Simulation summary

- P21/c monoclinic phase of ZrO2 with Al dopants on 6.25% of cation sites and V co-dopants on 6.25%, cell and ions relaxed to zero stress, single Zr28Al2V2O64 SQS cell: DFT-PBEsol (remark: not checked against measurements) mean optical dielectric constant 5.44
- a free-standing (111) film of 5 cation layers cut from polar orthorhombic (Pca21) HfO2, polar axis c, with 3 H2O taken up on each face per 45 Å² cell: r²SCAN+rVV10 (remark: not checked against measurements; includes the effect of the field from its faces' net charge) slab energy in excess of the bulk crystal and free H2O at 0 K, divided by the total area of both surfaces 0.166 J/m2, E_rel w.r.t. monoclinic P21/c bulk and H2O(g) at 0 K 91.4 meV per cation